Computed values

When pyrochlore Ta2Cd2O7 ((110) biaxial strain, ε_∥ = +4.5%, ε_⊥ = 0) is calculated with DFT (PBEsol), the electron effective mass is 0.29 m_0.
We ran PET-OMat-S (machine-learned potential) on cubic BiFeNb (space group F-43m) (at the lattice parameters of NbFeSb) and found that its bulk elastic modulus is 200 GPa.
We ran PET-OMAD-S (machine-learned potential) on wurtzite Si0.5Ge0.5 (space group P63mc) and found that its cell volume per atom is 21.2 A^3/atom.
When orthorhombic ordered Ge0.375Si0.625 (space group Amm2) ((100) in-plane biaxial strain of -1%) is calculated with Tersoff (force field), the strain energy is 2.572 meV atom⁻¹ and the average in-plane stress (tensile positive) is -1.995 GPa.